{"formula": "Pb3(IO3)2Cl4", "sg": "C2/c", "xc": "r²SCAN + spin-orbit coupling", "valence-band spin splitting Δv [meV]": 0.00, "VB spin-splitting coefficient α [eV Å]": 0.00, "conduction band spin-splitting energy [meV]": 0.00, "conduction-band spin-splitting coefficient α [eV Å]": 0.00}